First-principles data

PBEsol run on VNi2Zn [P4/mmm] finished: second-order elastic constant C13 = 160.7 GPa, second-order elastic constant C33 = 271.4 GPa, second-order elastic constant C44 = 128.2 GPa, polarization-averaged intraband plasma energy = 5.200 eV, Drude ħω_p (ab-plane component) = 5.092 eV, bare c-axis plasma frequency ωp,c = 5.411 eV
PBEsol run on NbCrN [P4/nmm], -1% uniaxial strain along [001] (remark: without LO-TO splitting) finished: highest-frequency Γ mode without LO–TO splitting = 605 cm⁻¹
PBEsol run on Zn₃SeTe₂ [Cc] finished: theoretical band gap = 1.13 eV
PBEsol run on β-BeO, +1.5% biaxial strain parallel to (110) (remark: without LO-TO splitting) finished: highest-frequency Γ mode without LO–TO splitting = 946 cm⁻¹ [experiment: unstrained BeO (bromellite, P63mc): highest zone-centre phonon = 1097 cm⁻¹ (Raman)]
rSCAN run on Sc₂NbB₆ [P6/mmm] finished: theoretical band gap = 0.00 eV
r2SCAN run on AgAlSiTe₃Se [P1] finished: crystallographic density Dx = 5.005 g/cm3, average nearest-neighbor distance = 2.479 Å, unit cell dimension a = 6.055 Å, unit-cell edge length b = 6.141 Å, unit cell dimension c = 6.977 Å, average distance between Te and its 3 nearest neighbours = 2.656 Å
r2SCAN run on Cs₂K₂OAt₂ [I4/mmm] finished: formation enthalpy = -1.56 eV atom⁻¹
HSE06 run on Cd₂Ga₂O₅ [R3m] (remark: doubtful: it includes the strain energy of another functional's geometry) finished: formation enthalpy = -1.40 eV atom⁻¹
OFR2 run on Ge4PbC3 [P3m1] finished: formation enthalpy = 0.76 eV atom⁻¹
r2SCAN run on Sr₉PN₅ [Cm] finished: max. Γ phonon freq. (computed cell) = 470.1 cm⁻¹, mixing enthalpy with respect to C2/m Sr₃N₂ and C2/m Sr₃P₂ = 30.18 meV per atom
MN15-L run on Al₄PAs₃ [P4̄m2], +2% biaxial strain parallel to (001) finished: theoretical minimum vertical band gap = 1.636 eV
HSE06 run on Sr₂AgCu [R3m] finished: theoretical band gap = 0.00 eV
PBEsol run on Hf5Cd [P4/mmm] finished: D(E) averaged from about 0.4 eV below to about 0.4 eV above EF = 1.089 states/eV per atom, max. Γ phonon freq. (computed cell) = 147.4 cm⁻¹
SG4 run on MgBePb₂P₂As₂ [P1] finished: theoretical band gap = 0.00 eV
rVV10 run on WO₂Cl₂ [Pmc2₁], biaxially strained by -3% in the (100) plane, cell otherwise fixed finished: strain energy per atom = 23.88 meV per atom, mean in-plane stress (negative in compression) = -6.132 GPa
PET-OMat-S (machine-learned potential) run on Cs₂TlInBr₄ [P2/m] (remark: without LO-TO splitting) finished: highest-frequency Γ mode without LO–TO splitting = 85 cm⁻¹
PBEsol run on YTl₂BiSeS₃ [Pm] (remark: doubtful) finished: mean clamped-ion dielectric constant = 11.13, direction-averaged n(0) = 3.337
SOGGA run on Ir2CuZn [P4mm] finished: mean atomic volume = 13.2 Å³/atom
HSE06 run on Ti₃Mo₅ [Im3̄m] finished: theoretical band gap = 0.00 eV
r2SCAN run on BaAg₂Zn [R3̄m] finished: formation enthalpy = -0.22 eV atom⁻¹
PET-OMAD-S (machine-learned potential) run on CaCdV₂O₇ [C2] finished: GH = 27.44 GPa, aggregate Young's modulus Y (VRH) = 74.11 GPa, max. Γ phonon freq. (computed cell) = 905.9 cm⁻¹, mixing enthalpy with respect to C2/m Cd₂V₂O₇ and C2/m Ca₂V₂O₇ = 1.242 meV per atom, Poisson's ratio from the Hill-averaged bulk and shear moduli = 0.350, longitudinal sound velocity vl (polycrystalline) = 5.540 km s⁻¹
PBEsol run on Ca2Os2Ge2C [C2/m] finished: mean atomic volume = 17.8 Å³/atom
HSE06 run on CuAgB2S4 [I-4] (remark: doubtful: it includes the strain energy of another functional's geometry) finished: mixing enthalpy with respect to I4̄2d CuBS₂ and I4̄2d AgBS₂ = 27.27 meV per atom
r2SCAN+rVV10+SOC run on Zr₂SnSe₅Te [Cm] (remark: doubtful: the gap is so narrow that the bands may be crossed or inverted) finished: theoretical band gap = 0.09 eV
MACE-MPA-0 (machine-learned potential) run on Mg2CdHgTe4 [Pm] finished: formation enthalpy = -0.57 eV atom⁻¹
SevenNet-l3i5 (machine-learned potential) run on BaCaAu₂Ag₂ [P3̄m1], at a pressure of 8 GPa (remark: without LO-TO splitting) finished: highest-frequency Γ mode without LO–TO splitting = 188 cm⁻¹
LDA run on B₄PAsSb₂ [R3m] finished: mean atomic volume = 15.0 Å³/atom
PBEsol run on Cs₃SbF₆ [R3] finished: formation enthalpy = -2.62 eV atom⁻¹
HSE06 run on Cd₂ZnF₆ [P3̄m1] finished: mean atomic volume = 11.8 Å³/atom
r2SCAN run on HfZr₂GeO₈ [Cmm2] finished: formation enthalpy = -3.18 eV atom⁻¹
HSE06 run on GeSiC2 [R3m], +3.6% shear strain between [1-100] and [0001] finished: theoretical minimum vertical band gap = 2.481 eV
evGW@r2SCAN run on Zn₃CdSSe₂Te [Cm] finished: theoretical band gap = 2.30 eV